Simulation summary

HISS predicts that hydrogen interstitial defect in a-In-Y-O, In/Y = 5/1 (remark: a learned potential made the glass; not checked against measurements; only 4 of 12 sites gave a value; a larger cell would probably lower r2SCAN's barrier at some sites) has a standard deviation over sites of the lowest single-hop barrier (charge -1, from H on metal to a hydroxyl) of 0.44 eV.

DD-PBE0 gives interstitial F in amorphous In2O3 (remark: a learned potential made the glass; not checked against measurements; a lower hop is often missed; one hop doesn't show how mobile it is) a standard deviation over sites of the lowest single-hop barrier (charge -1, F moves to another place) of 0.38 eV.

HSE gives a-In-Ga-Zn-O (In:Ga:Zn = 3:1:2) containing an O_i defect (remark: a learned potential made the glass; not checked against measurements; it may sooner change its charge at some sites; a lower hop is often missed; the sites that gave a value needn't be typical) a standard deviation over sites of the lowest single-hop barrier (charge -2, the spare oxide ion moves on) of 0.38 eV.

DD-PBE0 predicts that missing oxygen atom in amorphous In-Al oxide with an In-to-Al atomic ratio of 2:1 (remark: a learned potential made the glass; not checked against measurements) has a standard deviation over sites of the lowest single-hop barrier (charge +2, the vacancy moves) of 0.32 eV.

DD-PBE0 predicts that a-In-Ga-Zn-O (In:Ga:Zn = 1:3:2) containing an F_i defect (remark: a learned potential made the glass; not checked against measurements; a lower hop is often missed; one hop doesn't show how mobile it is) has a standard deviation over sites of the lowest single-hop barrier (charge -1, F moves to another place) of 0.33 eV.

r²SCAN gives interstitial O in amorphous In-Zn oxide (In:Zn = 5:1) (remark: a learned potential made the glass; not checked against measurements; it may sooner change its charge at most sites; a lower hop is often missed) a standard deviation over sites of the lowest single-hop barrier (charge -2, the spare oxide ion moves on) of 0.33 eV and a standard deviation over sites of the lowest single-hop barrier (charge 0, the O-O bond passes to another pair of O) of 0.19 eV.

HSE06 (relaxed in HSE06) predicts that chlorine interstitial defect in a-Ga-Zn-O, Ga/Zn = 5/1 (remark: a learned potential made the glass; not checked against measurements; a lower hop is often missed; one hop doesn't show how mobile it is) has a standard deviation over sites of the lowest single-hop barrier (charge -1, Cl moves to another place) of 0.51 eV.

HSE gives missing oxygen atom in amorphous In-W oxide with an In-to-W atomic ratio of 5:1 (remark: a learned potential made the glass; not checked against measurements) a standard deviation over sites of the lowest single-hop barrier (charge +2, the vacancy moves) of 0.40 eV.

HISS gives interstitial O in amorphous In-Zn oxide (In:Zn = 1:3) (remark: a learned potential made the glass; not checked against measurements; it may sooner change its charge at most sites; a lower hop is often missed) a standard deviation over sites of the lowest single-hop barrier (charge 0, the O-O bond passes to another pair of O) of 0.26 eV.

DD-PBE0 predicts that oxygen vacancy (V_O) in amorphous indium tin zinc oxide with In:Sn:Zn = 4:1:1 (remark: a learned potential made the glass; not checked against measurements) has a standard deviation over sites of the lowest single-hop barrier (charge +2, the vacancy moves) of 0.35 eV.

HISS predicts that F on O's site in amorphous Ga2O3 (remark: a learned potential made the glass; not checked against measurements; a lower hop is often missed; one hop doesn't show how mobile it is) has a standard deviation over sites of the lowest single-hop barrier (charge +1, F moves to another place) of 0.67 eV.

HISS gives a-In-Ga-Zn-O (In:Ga:Zn = 4:2:3) containing an Cl_i defect (remark: a learned potential made the glass; not checked against measurements; a lower hop is often missed; one hop doesn't show how mobile it is) a standard deviation over sites of the lowest single-hop barrier (charge -1, Cl moves to another place) of 0.33 eV.

HSE06 (relaxed in HSE06) predicts that Cl_O in amorphous In-Ga-Zn-O (In:Ga:Zn = 1:3:6) (remark: a learned potential made the glass; not checked against measurements; a lower hop is often missed; one hop doesn't show how mobile it is; the sites that gave a value needn't be typical) has a standard deviation over sites of the lowest single-hop barrier (charge +1, Cl moves to another place) of 0.90 eV.

HSE predicts that amorphous SnO$_{2}$ containing an H_i defect (remark: a learned potential made the glass; not checked against measurements; only 6 of 18 sites gave a value; in r2SCAN it would probably ionise first at some sites) has a standard deviation over sites of the lowest single-hop barrier (charge -1, H moves among the metals) of 0.73 eV.